Simulation summary

Crystal & Space group & Theory & Remark & Energy relative to the composition-weighted average of Cd$_{5}$S$_{3}$Se$_{2}$ and Zn$_{5}$S$_{3}$Se$_{2}$ in their Cm forms [meV/atom] \\
\hline
ordered Zn$_{0.6}$Cd$_{0.4}$S$_{0.6}$Se$_{0.4}$ & Cm & PBE+D3 & doubtful: it includes the strain energy of another functional's geometry & 7.928 \\